DFT results

HSE06 on r2SCAN geometries run on amorphous InGaZnO4 (cooled at 270 K/ps), O atom (bonded to 2 In and 1 Ga at 1.85 to 2.14 Å) (the higher in coupling of 2 such), defect-free, quenched sample 5 (remark: such values missed their lab check; a learned potential made the glass) finished: ¹⁷O QCC (C_Q) = 5.44 MHz